Relaxed structures from a DFT study of these cases:
- a 2-atom Sb cluster on monolayer 1T-SnS2
- a single Sb adatom on monolayer 1T-SnS2
- a 3-atom Sb cluster on monolayer 1T-SnS2
- a 4-atom Sb cluster on monolayer 1T-SnS2
- a 5-atom Sb cluster on monolayer 1T-SnS2
- a 6-atom Sb cluster on monolayer 1T-SnS2

They can include metastable forms and reference structures, such as a clean host or a free molecule. Learned potentials proposed many of the starting structures, and made any amorphous part.

A slab (S32Sb3Sn16), relaxed in r2SCAN+rVV10:
51
Lattice="14.6212 0 0 7.3106 12.6623 0 0 0 21.4" pbc="T T F"
S 9.091 5.236 1.95
S 3.655 2.11 2.003
S 7.306 2.104 2.001
S 10.966 2.11 2.007
S 14.624 2.105 2.002
S 12.841 5.237 1.951
S 5.451 5.257 1.96
S 16.48 5.258 1.96
S 10.965 8.42 2.037
S 7.318 8.456 2.016
S 14.615 8.456 2.015
S 18.276 8.456 2.017
S 9.144 11.632 2.001
S 12.787 11.632 2.001
S 16.446 11.606 2.02
S 20.107 11.606 2.021
Sn 10.965 6.218 3.313
Sn 7.239 6.304 3.401
Sn 14.693 6.305 3.402
Sn 3.655 0.022 3.506
Sn 7.317 0.008 3.493
Sn 14.615 0.009 3.494
Sn 9.126 3.14 3.469
Sn 12.806 3.14 3.469
Sn 1.833 3.158 3.468
Sn 5.477 3.158 3.467
Sn 3.655 6.332 3.466
Sn 16.451 9.506 3.487
Sn 20.102 9.506 3.488
Sn 9.134 9.58 3.462
Sn 12.798 9.579 3.461
Sn 18.276 12.659 3.491
S 3.656 4.22 4.933
S 7.307 4.229 4.925
S 10.966 4.23 4.911
S 14.624 4.229 4.925
S 5.488 7.38 4.942
S 9.155 7.38 4.881
S 12.778 7.381 4.881
S 16.445 7.381 4.942
S 1.823 1.073 4.961
S 5.488 1.074 4.96
S 9.139 1.07 4.964
S 12.793 1.071 4.965
S 18.276 10.543 4.965
S 7.304 10.553 4.97
S 10.966 10.563 4.978
S 14.629 10.553 4.969
Sb 8.62 7.268 7.289
Sb 13.315 7.292 7.29
Sb 10.968 7.178 8.591

A slab (S32Sb3Sn16), relaxed in PBEsol:
51
Lattice="14.5828 0 0 7.2914 12.629 0 0 0 21.3437" pbc="T T F"
S 3.639 2.11 1.999
S 7.301 2.111 1.998
S 10.93 2.136 1.96
S 14.591 2.112 1.987
S 9.136 5.241 1.962
S 16.381 5.238 1.971
S 5.474 5.27 1.995
S 12.758 5.26 1.976
S 7.3 8.407 1.962
S 10.946 8.423 1.986
S 14.549 8.409 1.969
S 18.236 8.424 1.974
S 9.121 11.58 1.986
S 12.76 11.568 1.999
S 16.416 11.577 1.994
S 20.045 11.589 1.963
Sn 10.938 0.065 3.423
Sn 7.346 6.284 3.425
Sn 18.185 6.28 3.415
Sn 16.352 9.45 3.412
Sn 5.51 9.494 3.369
Sn 0.013 0.008 3.461
Sn 3.649 0.002 3.476
Sn 7.286 0.003 3.478
Sn 1.82 3.146 3.472
Sn 5.468 3.151 3.478
Sn 9.116 3.159 3.463
Sn 12.764 3.165 3.462
Sn 10.946 6.315 3.462
Sn 14.557 6.3 3.464
Sn 9.128 9.478 3.461
Sn 12.748 9.475 3.472
S 12.753 1.047 4.935
S 9.13 1.062 4.943
S 3.632 4.216 4.945
S 7.307 4.217 4.944
S 10.928 4.204 4.938
S 14.59 4.203 4.949
S 5.461 7.396 4.912
S 9.106 7.364 4.936
S 12.758 7.377 4.949
S 7.268 10.51 4.926
S 14.581 10.508 4.944
S 18.249 10.503 4.909
S 1.822 1.06 4.955
S 5.471 1.054 4.963
S 16.404 7.367 4.954
S 10.943 10.52 4.955
Sb 5.379 7.823 7.584
Sb 18.576 10.249 7.568
Sb 17.268 7.891 8.016

A slab (S32Sb3Sn16), relaxed in rev-vdW-DF2:
51
Lattice="14.7316 0 0 7.3658 12.7579 0 0 0 21.5616" pbc="T T F"
S 3.676 2.131 2.032
S 7.379 2.135 2.031
S 14.738 2.137 2.017
S 11.04 2.161 1.992
S 5.536 5.313 2.009
S 9.231 5.292 1.993
S 12.884 5.312 2.008
S 16.543 5.284 1.992
S 7.38 8.494 1.976
S 11.06 8.507 2.017
S 14.688 8.495 1.99
S 18.42 8.509 1.977
S 9.217 11.699 2.014
S 12.89 11.686 2.031
S 16.578 11.705 2.008
S 20.253 11.711 1.976
Sn 18.372 6.343 3.43
Sn 16.518 9.547 3.426
Sn 5.565 9.589 3.384
Sn 0.012 0.009 3.496
Sn 3.686 0.002 3.52
Sn 7.36 0.003 3.521
Sn 11.05 0.064 3.453
Sn 1.838 3.177 3.515
Sn 5.524 3.184 3.521
Sn 9.209 3.191 3.512
Sn 12.894 3.198 3.508
Sn 7.42 6.349 3.456
Sn 11.057 6.379 3.508
Sn 14.707 6.365 3.499
Sn 9.222 9.574 3.496
Sn 12.877 9.572 3.515
S 5.513 7.474 4.938
S 18.435 10.606 4.934
S 1.839 1.069 5.01
S 5.527 1.065 5.019
S 9.227 1.068 4.997
S 12.882 1.053 4.985
S 11.04 4.247 4.998
S 14.741 4.248 5.003
S 3.67 4.267 4.992
S 7.379 4.266 4.998
S 9.194 7.442 4.986
S 16.58 7.448 4.977
S 12.892 7.454 5.003
S 7.34 10.616 4.963
S 11.052 10.626 5.009
S 14.738 10.612 4.99
Sb 18.771 10.359 7.633
Sb 5.436 7.909 7.652
Sb 17.449 7.98 8.09

A slab (S32Sb3Sn16), relaxed in PBEsol:
51
Lattice="14.5828 0 0 7.2914 12.629 0 0 0 21.3437" pbc="T T F"
S 5.43 5.244 1.947
S 9.055 5.208 1.915
S 12.819 5.209 1.916
S 16.444 5.245 1.947
S 3.646 2.11 1.988
S 7.286 2.095 1.987
S 10.937 2.096 1.989
S 14.588 2.096 1.987
S 7.295 8.437 2
S 10.936 8.397 2.012
S 14.579 8.436 2
S 18.228 8.432 2.014
S 9.119 11.608 1.982
S 12.756 11.608 1.982
S 16.402 11.574 2.011
S 20.055 11.575 2.011
Sn 10.936 6.185 3.262
Sn 7.219 6.288 3.387
Sn 14.656 6.288 3.388
Sn 9.11 9.563 3.448
Sn 12.764 9.562 3.448
Sn 3.646 0.028 3.495
Sn 7.298 0.009 3.491
Sn 14.577 0.009 3.49
Sn 9.102 3.126 3.456
Sn 12.772 3.127 3.456
Sn 1.828 3.152 3.462
Sn 5.463 3.152 3.462
Sn 3.646 6.316 3.472
Sn 16.406 9.482 3.49
Sn 20.051 9.482 3.489
Sn 18.229 12.624 3.488
S 3.646 4.208 4.94
S 7.292 4.222 4.925
S 10.937 4.222 4.895
S 14.581 4.223 4.925
S 9.146 7.353 4.856
S 12.728 7.353 4.856
S 1.818 1.075 4.962
S 5.473 1.075 4.962
S 9.115 1.07 4.968
S 12.76 1.07 4.968
S 5.482 7.36 4.95
S 16.393 7.361 4.95
S 7.287 10.526 4.975
S 10.937 10.545 4.973
S 14.588 10.526 4.975
S 18.229 10.515 4.974
Sb 8.591 7.124 7.231
Sb 13.279 7.147 7.233
Sb 10.935 7.002 8.555

A slab (S32Sb3Sn16), relaxed in rev-vdW-DF2:
51
Lattice="14.7316 0 0 7.3658 12.7579 0 0 0 21.5616" pbc="T T F"
S 9.149 5.262 1.942
S 12.948 5.263 1.943
S 3.683 2.127 2.015
S 7.362 2.117 2.013
S 11.049 2.12 2.017
S 14.735 2.118 2.013
S 5.487 5.294 1.965
S 16.61 5.295 1.966
S 7.367 8.522 2.019
S 11.048 8.48 2.031
S 14.731 8.522 2.019
S 18.415 8.52 2.03
S 9.213 11.727 2.011
S 12.884 11.727 2.011
S 16.57 11.696 2.035
S 20.259 11.696 2.035
Sn 11.047 6.251 3.298
Sn 7.289 6.352 3.416
Sn 14.808 6.352 3.418
Sn 3.683 0.026 3.538
Sn 7.372 0.009 3.528
Sn 14.725 0.009 3.528
Sn 1.848 3.183 3.498
Sn 5.518 3.183 3.497
Sn 9.194 3.159 3.495
Sn 12.903 3.16 3.496
Sn 3.683 6.38 3.495
Sn 16.575 9.579 3.52
Sn 20.255 9.579 3.521
Sn 9.203 9.658 3.484
Sn 12.894 9.657 3.484
Sn 18.415 12.754 3.526
S 11.049 4.267 4.947
S 9.235 7.427 4.908
S 12.863 7.428 4.909
S 1.836 1.085 5.013
S 5.529 1.085 5.013
S 9.208 1.082 5.018
S 12.889 1.082 5.018
S 3.683 4.255 4.983
S 7.364 4.267 4.97
S 14.733 4.267 4.971
S 5.532 7.434 4.989
S 16.566 7.435 4.99
S 7.357 10.635 5.022
S 11.049 10.65 5.027
S 14.741 10.635 5.022
S 18.415 10.621 5.019
Sb 8.682 7.256 7.315
Sb 13.415 7.283 7.317
Sb 11.049 7.163 8.652

A slab (S32Sb4Sn16), relaxed in r2SCAN+rVV10:
52
Lattice="14.6212 0 0 7.3106 12.6623 0 0 0 21.4" pbc="T T F"
S 5.455 5.259 1.933
S 3.641 2.098 1.965
S 7.332 2.106 1.993
S 10.949 2.108 2.01
S 14.619 2.11 1.992
S 9.109 5.251 2.023
S 12.794 5.288 1.999
S 16.429 5.27 1.966
S 7.279 8.431 2.027
S 10.975 8.45 2.042
S 14.636 8.455 1.994
S 18.284 8.463 1.994
S 9.152 11.603 1.996
S 12.813 11.613 1.994
S 16.47 11.618 2.009
S 20.092 11.591 2.01
Sn 5.466 3.148 3.419
Sn 7.241 6.289 3.39
Sn 18.252 6.324 3.42
Sn 3.671 0.015 3.455
Sn 7.32 0.003 3.468
Sn 10.97 0.002 3.478
Sn 14.617 0.006 3.465
Sn 9.132 3.158 3.487
Sn 12.795 3.159 3.467
Sn 16.444 3.163 3.452
Sn 11.021 6.314 3.474
Sn 14.639 6.338 3.457
Sn 12.821 9.512 3.464
Sn 16.456 9.502 3.468
Sn 20.094 9.495 3.488
Sn 9.154 9.558 3.472
S 1.84 1.064 4.92
S 5.479 1.071 4.922
S 12.798 1.058 4.938
S 3.645 4.214 4.895
S 7.26 4.222 4.911
S 14.632 4.226 4.921
S 5.46 7.341 4.911
S 16.459 7.376 4.923
S 14.635 10.559 4.941
S 9.136 1.056 4.951
S 10.97 4.17 4.992
S 9.089 7.358 5.02
S 12.874 7.421 4.956
S 18.276 10.549 4.952
S 7.273 10.579 4.993
S 11.034 10.605 4.953
Sb 9.346 5.85 7.232
Sb 7.875 8.355 7.228
Sb 10.185 9.608 8.147
Sb 11.557 7.261 8.168

A slab (S32Sb4Sn16), relaxed in r2SCAN+rVV10:
52
Lattice="14.6212 0 0 7.3106 12.6623 0 0 0 21.4" pbc="T T F"
S 3.67 2.11 1.976
S 7.322 2.109 2.011
S 10.966 2.11 2.021
S 14.611 2.108 1.989
S 5.499 5.271 1.984
S 9.143 5.272 2.014
S 12.793 5.278 2.011
S 16.442 5.284 1.978
S 7.324 8.436 2.005
S 10.967 8.444 2.018
S 14.62 8.446 2.008
S 18.272 8.457 1.984
S 9.146 11.596 1.997
S 12.807 11.605 2.004
S 16.453 11.615 2.018
S 20.088 11.616 1.998
Sn 3.661 0.002 3.446
Sn 14.619 0.002 3.449
Sn 1.83 3.167 3.431
Sn 18.273 6.329 3.428
Sn 20.098 9.498 3.447
Sn 7.312 0.001 3.481
Sn 10.966 0.001 3.488
Sn 5.484 3.165 3.456
Sn 9.139 3.165 3.485
Sn 12.794 3.165 3.476
Sn 7.31 6.326 3.465
Sn 10.966 6.33 3.481
Sn 14.619 6.332 3.467
Sn 9.14 9.496 3.475
Sn 12.795 9.498 3.479
Sn 16.447 9.498 3.471
S 1.84 1.07 4.907
S 5.474 1.058 4.929
S 12.798 1.056 4.945
S 3.647 4.221 4.904
S 7.3 4.22 4.937
S 10.969 4.219 4.948
S 14.63 4.216 4.922
S 5.458 7.372 4.911
S 9.132 7.381 4.949
S 12.794 7.385 4.944
S 16.451 7.379 4.92
S 14.619 10.548 4.944
S 18.274 10.542 4.942
S 7.298 10.553 4.93
S 10.965 10.563 4.942
S 9.136 1.054 4.952
Sb 7.034 8.609 7.912
Sb 8.242 12.117 8.015
Sb 9.508 9.704 8.479
Sb 20.529 10.938 8.908

A slab (S32Sb4Sn16), relaxed in r2SCAN+rVV10:
52
Lattice="14.6212 0 0 7.3106 12.6623 0 0 0 21.4" pbc="T T F"
S 3.652 2.11 1.996
S 7.312 2.099 1.984
S 10.972 2.108 1.997
S 14.624 2.111 2.007
S 5.474 5.284 1.983
S 9.151 5.283 1.984
S 12.799 5.28 2.005
S 16.447 5.279 2.006
S 7.313 8.448 1.997
S 10.971 8.445 2.006
S 14.623 8.443 2.011
S 18.274 8.445 2.005
S 9.139 11.607 2.007
S 12.796 11.603 2.005
S 16.451 11.604 2.006
S 20.105 11.609 2.007
Sn 5.482 3.166 3.442
Sn 9.138 3.165 3.443
Sn 7.312 6.332 3.443
Sn 0 0 3.473
Sn 7.311 0 3.465
Sn 10.963 0 3.473
Sn 1.83 3.168 3.473
Sn 12.794 3.167 3.468
Sn 3.655 6.331 3.465
Sn 10.966 6.332 3.465
Sn 14.621 6.332 3.476
Sn 9.139 9.494 3.473
Sn 12.794 9.496 3.477
Sn 16.448 9.496 3.476
Sn 20.103 9.497 3.468
Sn 10.966 12.661 3.468
S 1.828 1.055 4.935
S 5.481 1.058 4.927
S 9.133 1.061 4.931
S 12.791 1.055 4.936
S 3.661 4.22 4.931
S 7.308 4.22 4.898
S 10.961 4.218 4.928
S 14.619 4.219 4.939
S 5.484 7.384 4.927
S 9.133 7.379 4.931
S 12.789 7.383 4.94
S 16.451 7.383 4.94
S 7.308 10.549 4.936
S 10.963 10.552 4.939
S 14.619 10.555 4.94
S 18.275 10.551 4.938
Sb 6.8 2.686 8.322
Sb 8.908 4.553 8.317
Sb 6.237 5.446 8.314
Sb 7.314 4.236 10.631

A slab (S32Sb4Sn16), relaxed in r2SCAN+rVV10:
52
Lattice="14.6212 0 0 7.3106 12.6623 0 0 0 21.4" pbc="T T F"
S 3.666 2.111 1.976
S 7.319 2.109 2.007
S 10.966 2.111 2.018
S 14.61 2.112 1.991
S 5.495 5.271 1.98
S 9.143 5.271 2.008
S 12.791 5.273 2.009
S 16.44 5.278 1.979
S 7.319 8.437 1.998
S 10.966 8.444 2.013
S 14.619 8.446 2.007
S 18.27 8.456 1.985
S 9.147 11.597 1.987
S 12.805 11.603 2.001
S 16.45 11.61 2.015
S 20.088 11.614 1.995
Sn 0 0.002 3.446
Sn 3.66 0.002 3.445
Sn 1.831 3.166 3.44
Sn 18.273 6.329 3.432
Sn 7.312 0.001 3.478
Sn 10.966 -0.001 3.486
Sn 5.484 3.166 3.456
Sn 9.139 3.166 3.482
Sn 12.793 3.164 3.482
Sn 7.31 6.328 3.461
Sn 10.967 6.33 3.478
Sn 14.619 6.332 3.468
Sn 9.139 9.498 3.471
Sn 12.795 9.498 3.479
Sn 16.448 9.498 3.476
Sn 20.098 9.497 3.45
S 1.841 1.066 4.913
S 5.476 1.058 4.929
S 12.801 1.05 4.948
S 3.652 4.223 4.911
S 7.304 4.225 4.937
S 14.631 4.219 4.928
S 5.462 7.372 4.915
S 9.135 7.382 4.945
S 12.795 7.386 4.946
S 16.452 7.377 4.926
S 18.278 10.546 4.947
S 7.303 10.557 4.931
S 10.966 10.563 4.942
S 14.62 10.552 4.947
S 9.138 1.055 4.951
S 10.965 4.223 4.95
Sb 7.011 8.623 7.947
Sb 8.159 12.144 8.072
Sb 9.472 9.748 8.521
Sb 20.486 10.914 9.004

A slab (S32Sb4Sn16), relaxed in r2SCAN+rVV10:
52
Lattice="14.6212 0 0 7.3106 12.6623 0 0 0 21.4" pbc="T T F"
S 3.657 2.111 2.003
S 7.308 2.111 2.004
S 10.956 2.116 1.984
S 14.632 2.117 1.982
S 5.483 5.276 2.008
S 9.135 5.278 2.003
S 12.793 5.28 1.997
S 16.451 5.277 2.004
S 7.311 8.438 2.002
S 10.965 8.441 2.007
S 14.62 8.441 2.006
S 18.275 8.439 2.004
S 9.142 11.605 1.996
S 12.793 11.607 2.006
S 16.447 11.606 1.998
S 20.104 11.596 1.983
Sn 0.002 0 3.444
Sn 10.968 0 3.446
Sn 12.795 3.166 3.445
Sn 3.655 0.002 3.471
Sn 7.31 0 3.47
Sn 1.828 3.165 3.467
Sn 5.482 3.165 3.473
Sn 9.138 3.166 3.464
Sn 3.655 6.331 3.473
Sn 7.31 6.331 3.474
Sn 10.964 6.33 3.471
Sn 14.622 6.33 3.471
Sn 5.484 9.497 3.464
Sn 9.136 9.496 3.47
Sn 12.793 9.496 3.475
Sn 16.449 9.496 3.47
S 1.823 1.055 4.932
S 5.483 1.055 4.939
S 9.142 1.053 4.929
S 12.797 1.056 4.902
S 3.655 4.221 4.938
S 7.312 4.219 4.938
S 10.968 4.217 4.931
S 14.619 4.218 4.933
S 5.482 7.39 4.939
S 9.138 7.386 4.939
S 12.793 7.384 4.938
S 16.449 7.386 4.939
S 7.308 10.556 4.931
S 10.963 10.553 4.938
S 14.622 10.552 4.938
S 18.277 10.556 4.93
Sb 11.255 1.82 8.269
Sb 19.987 12.047 8.296
Sb 14.072 1.832 8.377
Sb 12.575 0.985 10.63

A slab (S32Sb4Sn16), relaxed in r2SCAN+rVV10:
52
Lattice="14.6212 0 0 7.3106 12.6623 0 0 0 21.4" pbc="T T F"
S 3.656 2.109 2.007
S 7.307 2.108 1.996
S 10.966 2.099 1.981
S 14.627 2.108 1.996
S 5.479 5.277 2.004
S 9.129 5.282 1.98
S 12.804 5.282 1.981
S 16.454 5.277 2.004
S 7.308 8.446 2.004
S 10.967 8.447 1.996
S 14.624 8.446 2.004
S 18.277 8.442 2.011
S 9.139 11.608 2.007
S 12.793 11.608 2.007
S 16.447 11.603 2.004
S 20.107 11.603 2.004
Sn 9.137 3.165 3.442
Sn 12.794 3.165 3.442
Sn 10.966 6.332 3.442
Sn -0.001 0 3.471
Sn 3.655 0 3.476
Sn 7.311 0 3.471
Sn 10.966 0 3.463
Sn 1.828 3.166 3.471
Sn 5.483 3.166 3.471
Sn 3.655 6.331 3.476
Sn 7.31 6.331 3.463
Sn 14.621 6.332 3.464
Sn 5.483 9.496 3.476
Sn 9.138 9.497 3.471
Sn 12.794 9.496 3.471
Sn 16.449 9.497 3.476
S 1.826 1.056 4.94
S 5.484 1.056 4.94
S 9.14 1.058 4.93
S 12.79 1.059 4.93
S 3.655 4.22 4.941
S 7.314 4.221 4.93
S 10.966 4.221 4.897
S 14.617 4.221 4.929
S 5.486 7.383 4.939
S 9.139 7.383 4.929
S 12.79 7.383 4.93
S 16.445 7.384 4.94
S 10.965 10.549 4.941
S 7.311 10.552 4.94
S 14.62 10.552 4.941
S 18.276 10.556 4.939
Sb 9.574 3.375 8.308
Sb 12.393 3.432 8.304
Sb 10.935 5.845 8.309
Sb 10.971 4.214 10.623

A slab (S32Sb4Sn16, net moment 0.4 μB), relaxed in PBEsol:
52
Lattice="14.5828 0 0 7.2914 12.629 0 0 0 21.3437" pbc="T T F"
S 14.583 2.112 1.949
S 3.655 2.108 1.976
S 7.293 2.119 1.986
S 10.929 2.108 1.981
S 12.774 5.242 1.954
S 16.395 5.242 1.956
S 5.477 5.271 1.981
S 9.106 5.27 1.981
S 10.973 8.422 1.967
S 14.581 8.425 1.979
S 18.195 8.421 1.973
S 7.288 8.458 2.037
S 9.191 11.535 1.96
S 19.972 11.532 1.965
S 12.778 11.575 1.991
S 16.386 11.575 1.993
Sn 14.582 0.008 3.348
Sn 1.831 3.152 3.441
Sn 12.753 3.153 3.445
Sn 10.966 6.3 3.416
Sn 14.583 6.308 3.446
Sn 18.202 6.301 3.423
Sn 9.199 9.467 3.441
Sn 3.675 -0.001 3.457
Sn 7.291 0.009 3.475
Sn 5.473 3.162 3.457
Sn 9.111 3.162 3.461
Sn 7.291 6.324 3.461
Sn 12.784 9.474 3.471
Sn 16.379 9.474 3.472
Sn 19.967 9.468 3.45
Sn 18.198 12.627 3.463
S 1.876 1.07 4.936
S 5.474 1.066 4.945
S 9.108 1.066 4.948
S 12.707 1.067 4.941
S 3.639 4.22 4.92
S 7.292 4.222 4.941
S 10.945 4.222 4.92
S 14.583 4.187 4.915
S 9.142 7.369 4.946
S 12.764 7.355 4.925
S 16.4 7.355 4.927
S 5.445 7.371 4.951
S 10.979 10.52 4.961
S 14.581 10.514 4.959
S 18.184 10.521 4.964
S 7.29 10.539 5.074
Sb 7.328 8.642 7.1
Sb 7.288 12.299 7.113
Sb 8.8 10.482 8.656
Sb 20.498 10.457 8.749

A slab (S32Sb4Sn16), relaxed in rev-vdW-DF2:
52
Lattice="14.7316 0 0 7.3658 12.7579 0 0 0 21.5616" pbc="T T F"
S 3.698 2.128 1.994
S 7.367 2.141 2.008
S 11.039 2.128 2.006
S 14.729 2.146 1.972
S 5.537 5.326 1.996
S 9.198 5.322 1.995
S 12.916 5.295 1.99
S 16.551 5.3 1.99
S 7.366 8.533 2.049
S 11.088 8.502 1.998
S 14.732 8.504 2.02
S 18.377 8.505 2.007
S 9.329 11.64 1.963
S 20.131 11.643 1.968
S 12.91 11.695 2.024
S 16.552 11.695 2.03
Sn 11.078 6.364 3.447
Sn 7.362 12.746 3.37
Sn 3.709 0 3.488
Sn 7.365 0.011 3.515
Sn 11.021 0.002 3.502
Sn 1.847 3.177 3.476
Sn 5.527 3.196 3.486
Sn 9.205 3.195 3.49
Sn 12.885 3.174 3.49
Sn 7.368 6.39 3.476
Sn 14.731 6.369 3.497
Sn 18.39 6.367 3.454
Sn 9.283 9.573 3.472
Sn 12.913 9.569 3.518
Sn 16.549 9.572 3.522
Sn 20.181 9.577 3.482
S 1.938 1.096 4.987
S 5.528 1.073 4.987
S 9.2 1.075 4.994
S 12.796 1.094 4.999
S 14.734 4.233 4.969
S 3.679 4.271 4.961
S 7.365 4.279 4.974
S 11.051 4.274 4.966
S 5.512 7.44 4.978
S 9.227 7.436 4.971
S 12.893 7.425 4.98
S 16.567 7.425 4.98
S 11.087 10.631 5.012
S 14.729 10.621 5.016
S 18.373 10.634 5.016
S 7.361 10.638 5.138
Sb 7.389 8.739 7.192
Sb 7.397 12.507 7.215
Sb 8.933 10.621 8.678
Sb 20.743 10.618 8.818

A slab (S32Sb4Sn16), relaxed in PBEsol:
52
Lattice="14.5828 0 0 7.2914 12.629 0 0 0 21.3437" pbc="T T F"
S 3.646 2.104 1.986
S 7.286 2.101 1.977
S 10.937 2.09 1.965
S 14.589 2.102 1.977
S 5.466 5.264 1.989
S 9.101 5.27 1.964
S 12.774 5.27 1.965
S 16.408 5.264 1.989
S 7.288 8.422 1.989
S 10.938 8.426 1.977
S 14.585 8.421 1.989
S 18.228 8.42 1.993
S 9.114 11.577 1.986
S 12.76 11.577 1.986
S 16.405 11.573 1.989
S 20.052 11.573 1.989
Sn 9.113 3.157 3.431
Sn 12.761 3.156 3.431
Sn 10.937 6.316 3.431
Sn 0 0 3.461
Sn 3.646 0 3.461
Sn 7.291 0 3.461
Sn 10.937 0 3.458
Sn 1.824 3.157 3.461
Sn 5.469 3.157 3.46
Sn 3.646 6.315 3.466
Sn 7.292 6.314 3.458
Sn 14.582 6.315 3.458
Sn 5.468 9.471 3.466
Sn 9.114 9.472 3.46
Sn 12.76 9.472 3.461
Sn 16.406 9.472 3.466
S 1.824 1.052 4.936
S 5.468 1.052 4.936
S 9.114 1.057 4.932
S 12.76 1.057 4.932
S 3.646 4.208 4.938
S 7.295 4.207 4.932
S 10.937 4.209 4.903
S 14.579 4.207 4.931
S 5.472 7.364 4.938
S 9.118 7.365 4.932
S 12.755 7.365 4.932
S 16.402 7.365 4.938
S 7.293 10.525 4.937
S 10.937 10.525 4.936
S 14.581 10.525 4.938
S 18.228 10.528 4.938
Sb 9.546 3.367 8.141
Sb 12.363 3.419 8.138
Sb 10.909 5.833 8.143
Sb 10.942 4.204 10.459

A slab (S32Sb4Sn16), relaxed in rev-vdW-DF2:
52
Lattice="14.7316 0 0 7.3658 12.7579 0 0 0 21.5616" pbc="T T F"
S 3.683 2.124 2.017
S 7.357 2.121 2.001
S 11.049 2.107 1.981
S 14.741 2.122 2.001
S 5.519 5.318 2.014
S 9.19 5.326 1.98
S 12.908 5.326 1.981
S 16.578 5.318 2.014
S 7.361 8.509 2.014
S 11.049 8.515 2.001
S 14.736 8.509 2.014
S 18.414 8.505 2.023
S 9.209 11.696 2.017
S 12.888 11.696 2.016
S 16.572 11.689 2.014
S 20.257 11.689 2.014
Sn -0.001 0 3.498
Sn 3.683 0 3.505
Sn 7.367 0 3.498
Sn 11.049 0 3.491
Sn 1.841 3.19 3.498
Sn 5.525 3.19 3.498
Sn 9.206 3.189 3.456
Sn 12.891 3.189 3.456
Sn 3.683 6.379 3.506
Sn 7.366 6.379 3.491
Sn 11.049 6.38 3.456
Sn 14.731 6.379 3.491
Sn 5.524 9.568 3.506
Sn 9.207 9.568 3.498
Sn 12.891 9.568 3.498
Sn 16.573 9.569 3.506
S 11.049 4.253 4.934
S 1.84 1.064 4.987
S 5.526 1.064 4.987
S 9.209 1.07 4.974
S 12.888 1.071 4.975
S 3.683 4.25 4.988
S 7.373 4.25 4.975
S 14.724 4.251 4.974
S 5.53 7.439 4.988
S 9.213 7.437 4.974
S 12.884 7.437 4.975
S 16.567 7.439 4.988
S 7.368 10.633 4.988
S 11.048 10.629 4.987
S 14.729 10.633 4.988
S 18.414 10.638 4.988
Sb 9.643 3.402 8.233
Sb 12.488 3.455 8.23
Sb 11.02 5.893 8.234
Sb 11.053 4.247 10.57

A slab (S32Sb5Sn16, net moment 1 μB), relaxed in r2SCAN+rVV10:
53
Lattice="14.6212 0 0 7.3106 12.6623 0 0 0 21.4" pbc="T T F"
S 3.641 2.103 1.998
S 7.311 2.105 1.98
S 10.984 2.112 1.994
S 14.624 2.101 2.004
S 5.49 5.29 1.982
S 9.14 5.295 1.988
S 12.79 5.287 2.012
S 16.452 5.285 2.002
S 7.317 8.449 2.011
S 10.964 8.447 2.015
S 14.615 8.431 2.011
S 18.287 8.447 1.994
S 9.143 11.604 2.017
S 12.793 11.605 2.008
S 16.449 11.605 1.994
S 20.116 11.601 2.003
Sn 5.484 3.165 3.438
Sn 9.133 3.166 3.434
Sn 3.662 6.335 3.448
Sn 3.656 0 3.477
Sn 12.798 3.167 3.47
Sn 16.445 3.167 3.467
Sn 7.31 6.332 3.462
Sn 10.959 6.333 3.467
Sn 14.622 6.327 3.478
Sn 5.484 9.496 3.472
Sn 9.138 9.497 3.486
Sn 12.793 9.499 3.479
Sn 16.45 9.497 3.459
Sn 7.312 12.659 3.471
Sn 14.621 12.66 3.463
Sn 18.276 12.659 3.454
S 12.785 1.04 4.935
S 1.822 1.054 4.949
S 5.486 1.059 4.923
S 9.136 1.057 4.913
S 3.674 4.221 4.919
S 7.308 4.215 4.911
S 10.935 4.213 4.924
S 14.621 4.214 4.944
S 5.477 7.379 4.93
S 9.134 7.378 4.942
S 16.46 7.397 4.936
S 7.305 10.554 4.945
S 10.966 10.555 4.948
S 14.623 10.555 4.933
S 18.273 10.555 4.927
S 12.785 7.386 4.952
Sb 12.391 5.109 8.039
Sb 16.884 4.966 8.074
Sb 13.087 2.535 8.237
Sb 14.731 6.586 8.174
Sb 15.821 2.517 8.536

A slab (S32Sb5Sn16, net moment 0.3 μB), relaxed in r2SCAN+rVV10:
53
Lattice="14.6212 0 0 7.3106 12.6623 0 0 0 21.4" pbc="T T F"
S 14.681 2.071 1.941
S 3.653 2.1 1.987
S 7.295 2.08 1.977
S 10.941 2.118 1.999
S 5.468 5.292 2.007
S 9.139 5.279 1.997
S 12.769 5.292 2.007
S 16.455 5.284 2.005
S 7.291 8.442 2.005
S 14.603 8.439 2.028
S 18.277 8.436 2.027
S 10.979 8.468 1.979
S 9.144 11.612 1.986
S 12.806 11.604 2.01
S 16.437 11.621 2.024
S 20.105 11.601 1.999
Sn 9.076 3.144 3.408
Sn 12.885 3.109 3.371
Sn 1.853 3.163 3.449
Sn 10.952 6.401 3.412
Sn 7.327 12.639 3.445
Sn 5.469 3.164 3.463
Sn 7.294 6.341 3.467
Sn 14.625 6.332 3.481
Sn 18.271 6.333 3.487
Sn 9.133 9.51 3.464
Sn 12.797 9.511 3.489
Sn 16.448 9.496 3.503
Sn 20.099 9.498 3.483
Sn 10.971 12.66 3.47
Sn 14.613 12.653 3.488
Sn 18.278 12.655 3.472
S 5.489 1.05 4.944
S 12.824 1.045 4.915
S 1.819 1.056 4.923
S 9.137 1.086 4.942
S 3.645 4.22 4.944
S 7.325 4.219 4.931
S 10.948 4.238 4.895
S 14.643 4.201 4.921
S 9.149 7.377 4.934
S 12.762 7.373 4.947
S 7.306 10.565 4.942
S 10.974 10.557 4.946
S 5.478 7.386 4.954
S 16.445 7.367 4.968
S 14.61 10.564 4.97
S 18.292 10.568 4.964
Sb 10.252 4.592 7.301
Sb 10.95 2.009 8.285
Sb 12.81 5.339 8.315
Sb 13.723 2.643 8.367
Sb 12.059 3.555 10.456
